Computed values

| Crystal | Case | Theory | Remark | E_VBM − E_VBM(wurtzite film), aligned at the anions [eV] | Bottom of the conduction band relative to that in the wurtzite film after aligning at the anion sites [eV] |
|---|---|---|---|---|---|
| layered hexagonal (held flat) AlN with B on 16.7% of the cation sites | clamped to the wurtzite phase's (0001) plane at +3% biaxial strain, one quasi-random Al40B8N48 cell | HSE06 on r2SCAN+rVV10 geometries | not checked against measurements | 0.09 | 0.07 |
| layered hexagonal phase of Al₀.₆₇Sc₀.₃₃N with a boron cation fraction of 8.33%, constrained to stay flat | Al₂₈Sc₁₆B₄N₄₈ SQS supercell, one configuration, coherent with wurtzite (0001) at +3% biaxial strain | HSE06 on r2SCAN+rVV10 geometries | not checked against measurements | 0.52 | 0.04 |
| layered hexagonal phase of AlN with a scandium cation fraction of 25%, constrained to stay flat | Al₃₆Sc₁₂N₄₈ SQS supercell, one configuration, coherent with wurtzite (0001) at +2% biaxial strain | HSE06 on r2SCAN+rVV10 geometries | not checked against measurements | 1.15 | -0.35 |
| (Mg, Ta) co-doped layered hexagonal AlN with 25% Mg and 12.5% Ta on the cation sites, layers held flat | Al₃₀Mg₁₂Ta₆N₄₈ SQS supercell, one configuration, coherent with wurtzite (0001) at -1% biaxial strain | HSE06 on r2SCAN+rVV10 geometries | not checked against measurements | 0.37 | -0.73 |
| layered hexagonal phase of Al₀.₆₇Sc₀.₃₃N with a gallium cation fraction of 8.33%, constrained to stay flat | Al₂₈Sc₁₆Ga₄N₄₈ SQS supercell, one configuration, coherent with wurtzite (0001) at -3% biaxial strain | HSE06 on r2SCAN+rVV10 geometries | not checked against measurements | 1.41 | -0.53 |
| layered hexagonal phase of Al₀.₇₅Sc₀.₂₅N with a gallium cation fraction of 16.7%, constrained to stay flat | Al₂₈Sc₁₂Ga₈N₄₈ SQS supercell, one configuration, coherent with wurtzite (0001) at +2% biaxial strain | HSE06 on r2SCAN+rVV10 geometries | not checked against measurements | 1.08 | -0.31 |
| layered hexagonal (held flat) Al0.75Sc0.25N with La on 16.7% of the cation sites | clamped to the wurtzite phase's (0001) plane at +2% biaxial strain, one quasi-random Al28Sc12La8N48 cell | HSE06 on r2SCAN+rVV10 geometries | not checked against measurements | 0.54 | -0.48 |
| layered hexagonal (held flat) Al0.67Sc0.33N with La on 16.7% of the cation sites | clamped to the wurtzite phase's (0001) plane at 0% biaxial strain, one quasi-random Al24Sc16La8N48 cell | HSE06 on r2SCAN+rVV10 geometries | not checked against measurements | 0.50 | -0.58 |